We ran r2SCAN on 4H-SiC (uniaxial ε_[1-100] = +2.4%, ε_⊥ = 0) and found that its computed smallest direct gap is 3.691 eV. When unstrained SiC (3C, F-43m) is measured, the smallest direct gap is 6.0 eV (298 K).

When HfTiC2 (P4/mmm) is calculated with PBE, the density of states within about 0.2 eV of the Fermi level is 0.143 states/eV per atom, the shear modulus (Hill average) is 184.4 GPa, the Young's modulus (Hill average) is 443.3 GPa, the elastic constant C11 is 491.5 GPa, the elastic constant C12 is 136.6 GPa and the elastic constant C13 is 113.5 GPa.

When Sc2LuAlO6 (P-6m2) (at 16 GPa) is calculated with LDA, the mean electron mass is 0.53 m_e.

We ran LDA on GaAl2As3 (P3m1) (+1.6% uniaxial strain along [1-100], other dimensions held) and found that its computed smallest direct gap is 0.952 eV.

When In3AlO6 (R3) is calculated with PBE (remark: doubtful), the hole mass (harmonic mean over directions) is 1.742 m_e.

We ran r2SCAN on Hg2STe (P-4m2) ((001) biaxial strain, ε_∥ = +1%, ε_⊥ = 0) and found that its energy relative to the unstrained cell is 1.888 meV/atom and its mean in-plane stress, positive in tension is 0.968 GPa.

We ran HSE06 on an isolated sheet of VSn2S6 and found that its largest spin moment on one atom is 1.280 μB.

When Pd2GeSi (P21) is calculated with rev-vdW-DF2, the density of states within about 0.2 eV of the Fermi level is 0.304 states/eV per atom.

We ran PBE on CoNi3Ge2Si2 (Pm) (ε_biax = -1.5% in the (001) plane) and found that its computed band gap is 0.0 eV.

We ran MACE-MPA-0 (machine-learned potential) on CdHgSSe (P3m1) and found that its lowest optical phonon at the zone centre (negative if imaginary) is 28.66 cm⁻¹.

When CsRbCl2 (P-3m1) (ε_biax = +1% in the (0001) plane) is calculated with PBE0, the computed band gap is 7.0 eV.

We ran SevenNet-l3i5 (machine-learned potential) on TiTaWSi6 (P2) and found that its energy of formation is -0.5 eV/atom.